First-principles data

1. O substituting for one Rh atom at a depth of 4.3 Å in Rh(111), O relaxes off the site: r2SCAN+rVV10 on rescaled rev-vdW-DF2 geometries (remark: the same calculation in rev-vdW-DF2 missed its lab check on pure metals; the slab may have a lower magnetic state) incorporation energy of O in place of Rh (vs. gaseous H₂O less H₂ for O, crystalline Rh for the removed atom) 3.73 eV
2. single Br-for-Co substitution in the surface plane of CoSi₂(110) with mixed Co/Si termination, Br relaxes off the site: r2SCAN+rVV10 on rescaled rev-vdW-DF2 geometries (remark: the same calculation in rev-vdW-DF2 missed its lab check on pure metals) ΔE_sub for μ(Br) = E(HBr gas) − ½ E(H₂ gas) and μ(Co) = E(FM solid Co) -0.14 eV, energy of segregation from the corresponding site 3.8 Å deep to this site (negative if favorable) -4.44 eV
3. substitutional W at a top-layer Si site of the Si-terminated IrSi(011) surface, axes b < a < c: rev-vdW-DF2 (remark: this method missed its lab check on pure metals) reaction energy ΔE for host + W(s) → W-substituted host + Si(s) 2.97 eV
4. substitutional Hf at a top-layer Si site of the Si-terminated PtSi(011) surface, axes b < a < c: r2SCAN+rVV10 on rescaled rev-vdW-DF2 geometries (remark: the same calculation in rev-vdW-DF2 missed its lab check on pure metals) reaction energy ΔE for host + Hf(s) → Hf-substituted host + Si(s) 0.25 eV, energy of segregation from the corresponding site 5.1 Å deep to this site (negative if favorable) 0.12 eV
5. O in place of one Al atom in the top plane of the Al-terminated θ-CuAl2(001) surface, O relaxes off the site: rev-vdW-DF2 (remark: this method missed its lab check on pure metals; metastable, as the impurity lies lower away from the site) incorporation energy of O in place of Al (vs. gaseous H₂O less H₂ for O, crystalline Al for the removed atom) -0.92 eV, energy of segregation from the corresponding site 4.7 Å deep to this site (negative if favorable) -0.32 eV
6. W substituting for one Mo atom at a depth of 4.1 Å in Si-terminated Mo₃Si(110): BEEF-vdW on rescaled rev-vdW-DF2 geometries (remark: the same calculation in rev-vdW-DF2 missed its lab check on pure metals) reaction energy ΔE for host + W(s) → W-substituted host + Mo(s) 0.36 eV
7. single Ge_Ru defect on a site 0.8 Å under the stepped (101̄5) surface of Ru: RPBE on rescaled rev-vdW-DF2 geometries (remark: the same calculation in rev-vdW-DF2 missed its lab check on pure metals) reaction energy ΔE for host + Ge(s) → Ge-substituted host + Ru(s) -1.20 eV, energy of segregation from the corresponding site 3.9 Å deep to this site (negative if favorable) -1.41 eV
8. Ge substituting for one Ru atom at a depth of 4.3 Å in Al-terminated RuAl(100): RPBE on rescaled rev-vdW-DF2 geometries (remark: the same calculation in rev-vdW-DF2 missed its lab check on pure metals) reaction energy ΔE for host + Ge(s) → Ge-substituted host + Ru(s) 0.94 eV
9. As_W in the outermost atomic layer of W(100): RPBE on rescaled rev-vdW-DF2 geometries (remark: the same calculation in rev-vdW-DF2 missed its lab check on pure metals; metastable, as the impurity lies lower away from the site) ΔE_sub (As from AsH₃(g) − 3/2 H₂(g), W to W(s)) -2.10 eV, energy of segregation from the corresponding site 4.6 Å deep to this site (negative if favorable) -3.92 eV
10. one silver atom incorporated on the molybdenum sublattice of tetragonal MoSi₂ at 1.1 Å below the silicon-terminated (112) face: r2SCAN+rVV10 on rescaled rev-vdW-DF2 geometries (remark: the same calculation in rev-vdW-DF2 missed its lab check on pure metals; metastable, as a structure with a displaced host atom lies lower) reaction energy ΔE for host + Ag(s) → Ag-substituted host + Mo(s) 3.25 eV, energy of segregation from the corresponding site 5.0 Å deep to this site (negative if favorable) -0.88 eV
11. Br substituting for one Mo atom at a depth of 2.1 Å in Mo(110): r2SCAN+rVV10 on rescaled rev-vdW-DF2 geometries (remark: the same calculation in rev-vdW-DF2 missed its lab check on pure metals) substitution energy ΔE_sub (Br source: HBr gas minus 0.5 H₂, Mo sink: solid Mo) 4.11 eV, energy of segregation from the corresponding site 4.4 Å deep to this site (negative if favorable) 0.24 eV
12. one copper atom incorporated on the tungsten sublattice of tetragonal WSi₂ at 5.1 Å below the silicon-terminated (112) face: r2SCAN+rVV10 on rescaled rev-vdW-DF2 geometries (remark: the same calculation in rev-vdW-DF2 missed its lab check on pure metals) reaction energy ΔE for host + Cu(s) → Cu-substituted host + W(s) 2.62 eV